crystal, case, functional, remark, "log10 γ (reaction probability per gas-phase collision with the surface, no blocking by the layer, 300 °C)"
the reaction HCOOH* → CHOH* + O* on Ru(10-15) precovered with 1.8 (EtCp) per nm², 1.69 nm² cell, harmonic transition-state theory on RPBE//rev-vdW-DF2, any barrier to entering the layer is left out, -9.6